One impact of a neutral 25 eV Ar atom on Si(100)-(2×1):H (one H per dimer atom) after exchange of 6.8 H per nm² for F (polar angle 0°, aim 0.1 Å from highest Si, trajectory clearing F at 1.5 Å above the top by 0.59 Å and Si at the top by 0.10 Å, T_slab = 0 K) was studied in PBEsol on r2SCAN geometries (remark: not checked against measurements; one trajectory, not a mean), where its energy of the relaxed post-impact slab and all outgoing species at rest, relative to the initial slab plus the isolated projectile equals 2.93 eV.

One impact of a neutral 25 eV Ne atom on fluorinated monoclinic HfO2(-111), with 18.3 F per nm² (incident along the normal, aimed at a point 0.1 Å from the highest Hf atom, on a line that passes 0.54 Å from F 1.8 Å above the top and 0.10 Å from Hf at the top, slab at 0 K) was studied in r²SCAN (remark: not checked against measurements; one trajectory, not a mean), where its energy of the relaxed post-impact slab and all outgoing species at rest, relative to the initial slab plus the isolated projectile equals 2.44 eV.

Within r²SCAN, one impact of a neutral 50 eV Ar atom on (0001) surface of α-quartz SiO2 with 9.7 geminal silanols per nm², after 6.3 OH/nm² have been substituted by Cl (along the surface normal, aiming point 0.1 Å from the uppermost Si atom, trajectory missing Cl 2.7 Å above the top by 1.97 Å and H 1.7 Å above the top by 1.32 Å, 0 K slab) (remark: not checked against measurements; a longer run might end differently; one trajectory, not a mean) is found to have an energy of the relaxed post-impact slab and all outgoing species at rest, relative to the initial slab plus the isolated projectile of 3.44 eV.